Calculated properties

| Compound | Symmetry | System | Functional | Remark | Result |
|---|---|---|---|---|---|
| La3BiThO4Te | P4/nmm | - | HSE06 | - | cell volume per atom 22.1 A^3/atom |
| Lu₄Ba₃O₉ | R3 | temperature: 300 | Boltzmann equation in the hybrid HSE06 | - | average κL at 300 K (HSE06, BTE) 1.43 W/(m·K); smallest eigenvalue of κ_lat (HSE06, phonon BTE, T = 300 K) 1.37 W/(m·K); anisotropy factor κ_lat(max)/κ_lat(min) at T = 300 K from the BTE with the HSE06 hybrid functional 1.13; average frequency-normalised phonon broadening at 300 K at the HSE06 level 6.6 %; relative coherence contribution to the lattice thermal conductivity at 300 K (HSE06) 36 % |
| Ni₅O₆ | C2/m | - | r2SCAN+U | the magnetic order is undecided | site magnetic moment (max.) 1.67 μ_B; μ_0M_s 0.00 T; absolute value of the spin polarization at EF 100 %; lowest energy among non-FM spin configurations, referenced to FM -15.9 meV per magnetic atom |
| Li2PbNiO4 | P4122 | - | r2SCAN+U | - | total magnetic moment per atom 0.00 μB/atom |
| magnesium telluride (MgTe) | R3̄m | (011̄5) slab | r²SCAN | - | surface energy γ 0.38 J/m2 |
| ordered Hg₀.₁₂₅Cd₀.₈₇₅Te | F4̄3m | - | perturbation theory (r2SCAN) | - | electronic contribution to the dielectric constant as entered in AMSET 8.1 |
| macedonite (PTO) | - | - | DD-RSH-CAM with spin-orbit coupling | - | computed VBM–CBM gap 3.75 eV |
| Li2In3Ge3 | Imm2 | - | PBEsol | - | cell volume per atom 22.7 A^3/atom |
| Be₂N₃H₃B₂F₄ | P3 | - | TASK | - | computed Eg^dir − Eg (TASK) 0.00 eV |
| IrGaSi6 | R-3m | (0001) surface | r²SCAN | - | surface energy γ 1.05 J/m2 |
| Nb₃LaS₆ | P6₃22 | temperature: 900, bands: hse06, carriers: holes, doping: 19 | strained cells' levels (r2SCAN, without spin-orbit coupling) | - | valence-band deformation potential 2.1 eV |
| Al₃Re₄ | I4/mmm | - | a learned potential, quasi-harmonic to first order, on a structure that the potential relaxed and DFT didn't | - | thermal expansion coefficient along the c axis at 300 K from a machine-learned potential 6.1 ×10⁻⁶ K⁻¹ |
| ScAgSe₂ | P3̄m1 | - | phonons at Γ and the response to a field (r2SCAN) | - | static dielectric constant used in AMSET 23.4; effective polar optical phonon energy 25 meV |
| Nb6V3O11 | C2 | - | r2SCAN+U | - | total magnetic moment per atom 0.00 μB/atom |
| Ba3Al6Si2O16 | P1 | - | r²SCAN | - | heat of formation -3.27 eV per atom |
| Zr₅N₄ | Cmmm | - | r2SCAN with the coupling to phonons | - | γ (r2SCAN) 25.37 mJ/(mol K²) |